DFT results

According to r2SCAN, barium molybdate(100) (space group No. 11) (13.8 Å thick layer) has a CBM depth below vacuum of 1.78 eV.